Computed values

At the r2SCAN level, Ba2AmB6O12 [R-3] shows a magnetic moment per atom of 0.33 μB per atom. According to r2SCAN, NpCd11 [Pm-3m] has a magnetic moment per atom of 0.00 μB per atom. According to r2SCAN, TaFe2B2 [P21/m] has a magnetic moment per atom of 0.15 μB per atom. At the r2SCAN level, VW4Si10 [I4/mmm] shows a magnetic moment per atom of 0.00 μB per atom. At the r2SCAN level, ThCo2Si2 [I4/mmm] shows a magnetic moment per atom of 0.29 μB per atom. At the r2SCAN level, KTcF5 [C2/c] shows a magnetic moment per atom of 0.00 μB per atom. According to r2SCAN, Rb2NbTe3O12 [R-3m] has a magnetic moment per atom of 0.00 μB per atom. At the r2SCAN level, Ba3Ag4Al4 [I-43m] shows a magnetic moment per atom of 0.07 μB per atom. According to r2SCAN, Co2NiRh [I-4m2] has a magnetic moment per atom of 1.41 μB per atom. At the r2SCAN level, Ba2ReO3N [Cmcm] shows a magnetic moment per atom of 0.07 μB per atom. According to r2SCAN, Ca2RhIrSb2 [Ibam] has a magnetic moment per atom of 0.00 μB per atom. At the r2SCAN level, Pb2FeIrO8 [Cmmm] shows a magnetic moment per atom of 0.00 μB per atom.